{"compound": "rhombohedral LaAlO3", "space_group": "R-3c", "method": "MS2", "E_f [eV per atom]": -3.4, "lab value": "formation enthalpy = -1801.6 kJ/mol (perovskite, 298 K)"}
{"compound": "perovskite NaOsO3", "method": "HSE06+D3", "c33 [GPa]": 289, "c44 [GPa]": 78.9, "c66 [GPa]": 84.9}